Calculated properties

Crystal, Space group, Theory, Result
monoclinic Cs3FeO3, C2/m, r2SCAN+U, volume 23 Å³/atom
tetragonal AgZnMo2F16, I4/m, r2SCAN+U, net moment 0.1 μB/atom